Computed values

* Sr2Pd4In3Bi (space group P-4m2): r2SCAN meta-GGA N(E_F) including spin-orbit coupling 0.40 per eV per atom
* NH4PbI3 (space group Pnma, orthorhombic): r2SCAN+rVV10 shifted to the HSE06 gap direct absorption onset at α = 1 μm⁻¹ 3.22 eV, calculated onset energy in excess of the band gap E_g 0.08 eV, direct absorption onset at α = 10 μm⁻¹ 3.82 eV, linear absorption coefficient (direct transitions, 589 nm) 0.00 per μm, maximum theoretical PV efficiency for a 0.5-micrometer-thick absorber (direct absorption only) 2.6 %